DFT results

Task: estimate the r²SCAN ΔSCF on r²SCAN+rVV10 geometries result for a surface Hf atom (bonded to 5 O and N, and to O of the adsorbate; 1.2 Å below the adsorbate-free surface's top heavy atom) beside intact adsorbed EtOH on aminated monoclinic HfO₂(001) with 3.8 × 10¹⁴ cm⁻² bridging NH₂ and 3.8 × 10¹⁴ cm⁻² bridging OH (coverage 0.95 per nm²) (remark: its lab check passed, but had no case like this; the surface is metastable, as it has a lower form; less sure for a transition metal in a compound).
Answer: core-level Hf 4f7/2 binding-energy shift (relative to the substrate's own line) -0.15 eV, initial-state part of the Hf 4f7/2 shift (relative to the substrate's own line) -0.31 eV and final-state (screening) part of the Hf 4f7/2 shift (relative to the substrate's own line) 0.16 eV